Simulation summary

α-cristobalite SiO2(101) with 4.9 single Si-OH groups per nm², reaction O-Zr(NMe2)3* + O3 → O-Zr(NMe2)2(NMeCH2-OOOH)* (oxidant's insertion; following O-H* + Zr(NMe2)4 → O-Zr(NMe2)3* + HNMe2; the grafted Zr is bonded to one O and one OH of the surface), 1.63 nm² cell by RPBE//r2SCAN+rVV10 (remark: not checked against measurements; other bonds change too; the starting surface has a lower form) => reaction energy relative to the separated reactants -1.53 eV
cubic InAl3As4 in P-43m, Cu_Al center, an ordered alloy by r2SCAN with HSE06 band edges + a polaron self-interaction correction (remark: less sure for a partly filled d or f shell; may be too deep; this method missed its lab check) => (-/2-) CTL above the VBM 1.19 eV, (-/2-) CTL below the CBM 0.96 eV
otherwise H-terminated Si(110), band of the bend of SiH bonded to Ge and two Si (mixed with the bend of SiH bonded to three Si; 2 modes per cell) beside the reacting site before the step SiH2Cl2(g) → SiH2Cl* + Cl* (at two bonded surface atoms (bare Si and bare Ge)), 1.3 nm² cell by rev-vdW-DF2 (remark: not checked against measurements) => IIR per cell (E ⊥ surface) 1.9 km/mol
Ga vacancy near the a-HfO2/a-InGaZnO4 heterojunction, 1.0 Å into the amorphous InGaZnO4 from interface 1 by TASK (remark: one site in one model; a metastable level in HSE06; the defect moves or rebonds away from this site; the same calculation in HSE06 missed its lab check) => thermodynamic charge-state transition energy (-2/-3) measured from the valence band top of amorphous InGaZnO4 1.08 eV
amorphous In-Ga-Zn oxide (In:Ga:Zn = 5:1:6), Zn atom (bonded to 4 O; 2.97 Å from the defect) at an O vacancy (charge +2; the missing O was bonded to 1 In and 2 Zn; nearest metals In at 2.2 Å, Zn at 2.7 Å, Zn at 2.8 Å, Zn at 2.8 Å and Zn at 3.0 Å) by r²SCAN (remark: such values missed their lab check; a learned potential made the glass; includes a lasting rearrangement of the glass) => ⁶⁷Zn quadrupole coupling constant (C_Q) 21.0 MHz, quadrupolar asymmetry 0.41
tetragonal Nb4N3 in I4/mmm, Fe diffusing by the vacancy mechanism, on Nb's site, paired with a vacancy of Nb by PBEsol on r2SCAN geometries (remark: not checked against measurements; activation energies built on it missed their lab check) => migration energy in the (001) plane 3.16 eV, upper bound on the barrier to 3D long-range migration, Em 3.19 eV, highest saddle-point energy for solute jumps, relative to the most stable solute–vacancy pair 1.18 eV
reaction Ru(dmpd)2* → Ru(CH3C(CH)CHC(CH2)CH3)(dmpd)* + H* on Ru(0001), dmpd: 2,4-dimethylpentadienyl by optB88-vdW//rev-vdW-DF2 (remark: this method puts whole depositions too far uphill) => reaction energy for separately adsorbed reactants and products -2.74 eV
B diffusion along the coincidence interface of Cu(111) with β-Si3N4(0001), matched at 9:1 surface cells, rotated by 0°, Si3N4 strained by -0.3% and -0.3% by GGA-PBEsol (remark: the same calculation in r2SCAN missed its lab check; an idealized interface) => segregation energy referenced to the solute's lowest-energy site in bulk Cu (negative values favor segregation) -1.00 eV
gaseous Nb(NH2NH)(CH3O)4 by ωB97X-D3(BJ) => μ_tot 2.36 D
As vacancy near the interface of Al2O3 on cation-terminated In0.5Ga0.5As(001), 2.0 Å into the In0.5Ga0.5As from interface 1, the upper cation-terminated (001) face of In0.5Ga0.5As against Al2O3, at a site bonded to 2 Ga + 2 In, Fermi level at the VBM of In0.5Ga0.5As, against grey As by HISS (remark: one site in one model; includes a wider rearrangement of the stack; not checked against measurements) => defect formation energy E_f for q = +1 0.96 eV, defect formation energy E_f for q = 0 1.87 eV, defect formation energy E_f for q = -1 2.62 eV, defect formation energy E_f for q = -2 4.87 eV
Ge vacancy near the SiO2/Si0.5Ge0.5(001) interface (Si0.5Ge0.5 strained to Si), 3.3 Å into the Si0.5Ge0.5 from interface 2, at a site bonded to 2 Ge + 2 Si, Fermi level at the VBM of Si0.5Ge0.5, against Ge by HSE (remark: one site in one model; not converged with the cell's size; not checked against measurements) => defect formation energy E_f for q = +1 3.77 eV
gas-phase dissociative ionization e⁻ + TiH(iPr)3 → Ti(iPr)3 + H⁺ + 2 e⁻ by PBE0-D3(BJ)//ωB97X-D3(BJ) (remark: not checked against measurements) => reaction threshold energy from thermochemistry at 0 K 16.35 eV